DFT results

r2SCAN+rVV10 run on clean Mo(110), reaction Mo(CO)6 → Mo(CO)5* + CO*, cell footprint 1.12 nm² finished: Bader charge of the reacting C atom at the transition state = -0.13 e
HISS + transition-state theory with a kT/h prefactor run on Si dangling bond backed by two C and one N near the nitrided SiO2/4H-SiC(11-20) interface, 0.6 Å into the 4H-SiC from interface 1, total charge 0, reaction: Si-H → bare Si + H on a nearby anion (remark: one path at one site in one model; the products have a lower arrangement; the same calculation in HSE06 missed its lab check) finished: log10 of the zero-point-corrected reverse rate per second (at 125 °C) = 3.9, log10 of the zero-point-corrected reverse rate per second (at 400 °C) = 7.8